Within r2SCAN+rVV10, WF6 on α-cristobalite SiO2(101) with 2.4 trimethylsiloxy and 2.4 OH groups per nm² (not dissociated, surface concentration 0.61E14 cm-2) (remark: one of several forms of this termination) is found to have a substrate deformation energy E_def,sub of 0.10 eV, an adsorbate deformation energy of 0.01 eV, an interaction energy between the distorted adsorbate and distorted surface of -0.48 eV and a nonlocal dispersion component of E_ads of -0.38 eV.

Within r2SCAN+rVV10, Mo(C6H6)2 on the 2×1 reconstructed Si(100) surface terminated by one Cl per dimer atom (not dissociated, surface concentration 0.85E14 cm-2) (remark: the gap nearly closes, so it's sensitive to the cell and method) is found to have a substrate deformation energy E_def,sub of 0.04 eV, an adsorbate deformation energy of 0.00 eV, an interaction energy between the distorted adsorbate and distorted surface of -0.95 eV and a nonlocal dispersion component of E_ads of -0.43 eV.

Cr(CO)6 on the bare tungsten (110) surface (not dissociated, surface concentration 0.88E14 cm-2) was studied in r2SCAN+rVV10 (remark: at best metastable, as a reacted form is lower in r2SCAN+rVV10), where its substrate deformation energy E_def,sub equals 0.75 eV, its adsorbate deformation energy equals 6.59 eV, its interaction energy between the distorted adsorbate and distorted surface equals -12.38 eV and its nonlocal dispersion component of E_ads equals -1.05 eV.

NH2 adsorbed on Ge(100)-(2×1), with one Cl on each dimer atom (coverage 0.78 per nm², intact) was studied in r2SCAN+rVV10 (remark: at best metastable, as a reacted form is lower in r2SCAN+rVV10; a bond of the surface opens), where its substrate deformation energy E_def,sub equals 2.07 eV, its adsorbate deformation energy equals 0.01 eV, its interaction energy between the distorted adsorbate and distorted surface equals -3.70 eV, its nonlocal dispersion component of E_ads equals -0.18 eV, its zero-point vibrational energy difference upon adsorption equals 0.20 eV and its ω_max of the adsorbate (harmonic) equals 3528 cm-1.

Within r2SCAN+rVV10, Sr(C5Me5)2 adsorbed on bare Cu(111) (coverage 0.67 per nm², intact) is found to have a substrate deformation energy E_def,sub of 0.06 eV, an adsorbate deformation energy of 0.27 eV, an interaction energy between the distorted adsorbate and distorted surface of -1.90 eV and a nonlocal dispersion component of E_ads of -1.01 eV.

Within r2SCAN+rVV10, BuPO3H2 adsorbed on hydroxylated anatase TiO2(001), with 4.7 terminal OH per nm² (not dissociated, surface concentration 0.78E14 cm-2) (remark: the real surface's reconstruction is left out) is found to have a substrate deformation energy E_def,sub of 1.51 eV, an adsorbate deformation energy of 0.79 eV, an interaction energy between the distorted adsorbate and distorted surface of -4.07 eV and a nonlocal dispersion component of E_ads of -0.48 eV.

HF on β-Si3N4(0001) with 6.0 Cl and 6.0 NH per nm² (not dissociated, surface concentration 0.67E14 cm-2) was studied in r2SCAN+rVV10 (remark: at best metastable, as a reacted form is lower in r2SCAN+rVV10), where its substrate deformation energy E_def,sub equals 0.01 eV, its adsorbate deformation energy equals 0.00 eV, its interaction energy between the distorted adsorbate and distorted surface equals -0.20 eV, its nonlocal dispersion component of E_ads equals -0.06 eV, its zero-point vibrational energy difference upon adsorption equals 0.04 eV and its ω_max of the adsorbate (harmonic) equals 3899 cm-1.

atomic O adsorbed on fluorinated monoclinic ZrO2(-111), with 18.0 F per nm² (coverage 0.75 per nm²) was studied in r2SCAN+rVV10 (remark: the surface is metastable, as it has a lower form; a bond of the surface opens), where its substrate deformation energy E_def,sub equals 1.87 eV, its interaction energy between the distorted adsorbate and distorted surface equals -3.60 eV, its nonlocal dispersion component of E_ads equals -0.06 eV, its zero-point vibrational energy difference upon adsorption equals 0.09 eV and its ω_max of the adsorbate (harmonic) equals 891 cm-1.

Within r2SCAN+rVV10, GeH4 on the 0.25 ML fcc-O (2×2) precovered Ir(111) surface (not dissociated, surface concentration 0.98E14 cm-2) (remark: at best metastable, as a reacted form is lower in r2SCAN+rVV10) is found to have a substrate deformation energy E_def,sub of 0.00 eV, an adsorbate deformation energy of 0.00 eV, an interaction energy between the distorted adsorbate and distorted surface of -0.32 eV, a nonlocal dispersion component of E_ads of -0.22 eV, a zero-point vibrational energy difference upon adsorption of 0.01 eV and an ω_max of the adsorbate (harmonic) of 2157 cm-1.

Within r2SCAN+rVV10, SiH2 on clean monoclinic HfO2(-111) (not dissociated, surface concentration 0.76E14 cm-2) (remark: a bond of the surface opens) is found to have a substrate deformation energy E_def,sub of 5.83 eV, an adsorbate deformation energy of 0.11 eV, an interaction energy between the distorted adsorbate and distorted surface of -7.93 eV, a nonlocal dispersion component of E_ads of -0.22 eV, a zero-point vibrational energy difference upon adsorption of 0.24 eV and an ω_max of the adsorbate (harmonic) of 2245 cm-1.

Within r2SCAN+rVV10, NO/hydroxylated bixbyite Y2O3(111), bridging OH density 3.1 nm⁻² (not dissociated, surface concentration 0.52E14 cm-2) is found to have a substrate deformation energy E_def,sub of 0.47 eV, an adsorbate deformation energy of 0.59 eV, an interaction energy between the distorted adsorbate and distorted surface of -1.69 eV, a nonlocal dispersion component of E_ads of -0.15 eV, a zero-point vibrational energy difference upon adsorption of 0.05 eV and an ω_max of the adsorbate (harmonic) of 1313 cm-1.

Within r2SCAN+rVV10, HCl on clean amorphous Al2O3 (not dissociated, surface concentration 0.90E14 cm-2) (remark: one small patch, and a learned potential made the glass; at best metastable, as a reacted form is lower in r2SCAN+rVV10) is found to have a substrate deformation energy E_def,sub of 0.14 eV, an adsorbate deformation energy of 0.01 eV, an interaction energy between the distorted adsorbate and distorted surface of -0.75 eV, a nonlocal dispersion component of E_ads of -0.17 eV, a zero-point vibrational energy difference upon adsorption of 0.06 eV and an ω_max of the adsorbate (harmonic) of 2609 cm-1.